Computed values

SiH₂* → SiH* + H* on Si-precovered Co/Si-terminated CoSi(100) (12.8 Si/nm²), surface cell area 1.17 nm² | RPBE//rev-vdW-DF2 (remark: not checked against measurements; the surface itself rearranges; the layer rearranges into a higher form than its reference, and a lower one may exist) | reaction energy (each species adsorbed separately) 0.31 eV